Q: What does r²SCAN+rVV10 give for tetragonal Ag₂WSe₄ [I4̄2m]?
A: The incompressibility is 24 GPa.

Task: estimate the r2SCAN result for hexagonal Y₂Co₇B₃ [P6/mmm].
Answer: mass density 7.48 g/cm^3, energy above the convex hull of competing phases 44 meV per atom, cohesive energy E_c 5.30 eV per atom and density of states at the Fermi level 0.51 per eV per atom

Q: What does r²SCAN+rVV10 give for trigonal In₂Se₃ [P3̄m1]?
A: The calculated isolated monolayer bandgap is 0.79 eV.

Q: What does HSE06+D3 give for rhombohedral CaMgP₂Se₆ [R3]?
A: The calculated energy gap is 3.08 eV.